{"formula": "bare (110) face of RuAl", "case": "surface Ru atom (bonded to H, 6 Al and 4 Ru; level with the adsorbate-free surface's top heavy atom; one of 2 alike) beside reacted HBr (split into Br (on Al and Ru) and H (on Ru)), coverage 1.00 per nm²", "xc": "PBEsol ΔSCF on r²SCAN+rVV10 geometries", "remark": "its lab check passed, but had no case like this; other products may be lower", "ruthenium 3d5/2 core-electron binding energy shift (ΔCEBE) from the same level in the substrate [eV]": -0.05}